Q: What does HSE06 give for Pd3Hg intermetallic (space group I4/mmm) (in the Pd3In lattice)?
A: The calculated energy band gap is 0.00 eV.

Q: What does r²SCAN give for MgBeZn2Te4 (magnesium beryllium zinc telluride) (space group R3m) (-1.6% isotropic strain within the (10-10) plane)?
A: The calculated energy band gap is 2.21 eV.

Task: estimate the OFR2 result for VTa2W3 intermetallic (space group P4/mmm) (in the TiTa2W3 lattice).
Answer: calculated energy band gap 0.00 eV

Q: What does r²SCAN give for Mg3BN3 (space group P4/mmm) (+1.2% [001] uniaxial strain)?
A: The calculated energy band gap is 0.77 eV.

Task: estimate the HSE06 result for Na2GaI3 (sodium gallium iodide) (space group Immm).
Answer: calculated energy band gap 3.25 eV

Q: What does HSE06 give for Y2ZrP3 (yttrium zirconium phosphide) (space group I4/mmm) ((001) biaxial strain, ε∥ = +1%, ε⊥ = 0)?
A: The calculated energy band gap is 0.00 eV.

Q: What does PBEsol+DMFT give for V3PtN (space group Pm-3m)?
A: The calculated energy band gap is 0.00 eV.

When MgSe (zinc blende, F-43m) is measured, the band gap is 4.05 eV (300 K).
Task: estimate the HSE06 result for MgSe (magnesium selenide) (space group P42/mnm).
Answer: calculated energy band gap 3.63 eV

Task: estimate the HSE06 result for Nb5Ni (space group Cmmm) (at 20 GPa).
Answer: calculated energy band gap 0.00 eV

Task: estimate the vdW-DF2 result for L12 ZrPt3 (space group Pm-3m).
Answer: calculated energy band gap 0.00 eV

Task: estimate the HSE06 result for TaNbCo4Al6 intermetallic (space group I4/mmm) (-1% isotropic strain within the (100) plane).
Answer: calculated energy band gap 0.00 eV

Q: What does r²SCAN give for CsCl-type MnRh (+2.4% isotropic strain within the (110) plane)?
A: The calculated energy band gap is 0.00 eV.

Task: estimate the HISS result for HgZn3S3Te (space group R3m).
Answer: calculated energy band gap 0.17 eV

Task: estimate the PBEsol result for Nb2AsP (space group Pc) (+1.8% [100]/[010] shear strain).
Answer: calculated energy band gap 0.00 eV

Q: What does HISS give for ZrSnO4 (space group Cmmm) (at 2 GPa)?
A: The calculated energy band gap is 5.10 eV.

Q: What does SCAN0 give for Sc2AlN3 (space group Immm) (at 4 GPa)?
A: The calculated energy band gap is 2.52 eV.